DFT results

At the ωB97M-V//ωB97X-D3(BJ) level, gaseous Cp⁻ (anion of: cyclopentadienyl radical) shows a ground-state spin multiplicity of 1.
According to a mean-field microkinetic model on r2SCAN+rVV10//rev-vdW-DF2 (worse than guessing on published processes), Rh growth on Rh(111) by thermal ALD, half-cycle A: Rh(acac)(CO)2, half-cycle B: (CH3)3CNH2 (doses: 10 Pa for 2 s then 100 Pa for 10 s, with 5 s purges, acac: acetylacetonate) (remark: this model missed its lab check; the model has no sink for the precursor's carbon, so any that stays limits growth; the slab's lower magnetic state isn't used; unlimited, CVD-like growth from an endless supply of gas, with solid C favoured) has a net Rh growth per cycle (400 °C) of 1.4 atoms/nm².
According to r2SCAN+rVV10, the etch step (*N)SiF3 + HF(g) + NH3(g) → *NH + NH3(g) + SiF4(g) (HF breaking the last Si-N back bond, with NH3 as the proton's relay; once the site has reacted with 2 HF; the site also has a dative bond to *NH2) on amorphous Si3N4 with 4.3 NH2 and 4.3 NH per nm² (at the Si that starts bonded to F at 1.61, F at 1.61, F at 1.63, N at 1.73 and N at 2.15 Å, whose 1.73 Å bond breaks, 1.16 nm² cell) (remark: this method missed its lab check on barriers; a higher saddle may lie on the way; its edge-sharing tetrahedra may be unusually reactive; one patch of a glass that a learned potential made; one site of one small amorphous model; the by-product is still bonded; the surface is metastable, as it has a lower form) has a reverse barrier (from the adsorbed products) of 1.10 eV.
According to LC-ωPBE-D3(BJ)/SMD//B3LYP-D4, the Si–N bond-breaking reaction between HF and Si(NH2)F2-N(SiH3)2 (silicon nitride in the cluster approximation) under aqueous conditions (3 further explicit waters, etchant at 1 mol/L, associative path) (remark: this method missed its lab check; ωB97M-V's Si-N barriers are far below those from measured etch rates) has a Gibbs energy barrier at 25 °C (largest rise from the reactants or any minimum reached first) of 40.9 kJ/mol and a log10 of the Eyring rate per bond in s⁻¹ (25 °C, 1 mol/L of etchant) of 5.6.
At the r2SCAN level, phosphorus on the hafnium site (PHf) in baddeleyite-type HfO2 shows a distance from the P atom to its nearest neighbour, O (charge +1) of 1.54 Å, a displacement of the P atom from the lattice site (charge +1) of 0.66 Å, a distance from the P atom to its nearest neighbour, O (charge -1) of 1.63 Å and a displacement of the P atom from the lattice site (charge -1) of 0.60 Å.
According to B2GP-PLYP-D3(BJ)//ωB97X-D3(BJ), the gas-phase dissociation ZnMe(hmds) → Zn(hmds) + CH3 (hmds: bis(trimethylsilyl)amido) (remark: not checked against measurements) has a bond dissociation energy at 0 K of 3.20 eV.
At the r2SCAN+rVV10 level, the reaction Ni(NH3)* + NH3(g) → Ni(NH3)2* at the added Ni atom (originally bonded to 4 Cl) on NiCl2(10-14) with an extra NiCl2 formula unit (1.44 nm² cell) (remark: not checked against measurements) shows a reaction energy of the ligand's uptake of -1.28 eV.
At the RPBE on rescaled PBEsol geometries level, a free-standing 0.45 nm diameter [0001] nanowire of Co (P63/mmc) (6 atoms per repeat) (remark: not checked against measurements) shows an excess energy over the bulk crystal (0 K) of 1.372 eV/atom and an excess energy per nominal surface area (0 K) of 2.26 J/m².